Computed values

## Rh2KTe2 (I4/mmm, tetragonal), spin polarization neglected
r²SCAN+rVV10 results
density ρ: 6.80 g/cm3
cohesive energy: 4.02 eV/atom
density of states at the Fermi level: 0.638 per eV per atom

## Mn2PrCaO6 (P2_1/m, monoclinic)
r²SCAN results
density ρ: 5.79 g/cm3
decomposition energy (negative if stable): -9 meV per atom
density of states at the Fermi level: 0.14 per eV per atom

## ordered PtSn0.5Si0.5 (P2_12_12_1, orthorhombic)
r²SCAN results
density ρ: 12.34 g/cm3
decomposition energy (negative if stable): 41 meV per atom
cohesive energy: 5.43 eV/atom
density of states at the Fermi level: 0.25 per eV per atom

## Cu3Pt2Y (Imm2, orthorhombic)
r²SCAN results
density ρ: 11.73 g/cm3
cohesive energy: 5.11 eV/atom
density of states at the Fermi level: 0.22 per eV per atom

## CuBaF4 (R-3, rhombohedral)
r²SCAN results
density ρ: 4.80 g/cm3
decomposition energy (negative if stable): 39 meV per atom
cohesive energy: 4.57 eV/atom

## BeCdSr2Te4 (I-42m, tetragonal)
r²SCAN+rVV10 results
density ρ: 5.76 g/cm3
cohesive energy: 3.52 eV/atom

## PtAc6I10 (P-1, triclinic)
r²SCAN+rVV10 results
density ρ: 6.06 g/cm3
decomposition energy (negative if stable): 39 meV per atom
cohesive energy: 4.16 eV/atom

## Ta2In2SrO7 (C2/m, monoclinic)
r²SCAN+rVV10 results
density ρ: 7.64 g/cm3
cohesive energy: 6.31 eV/atom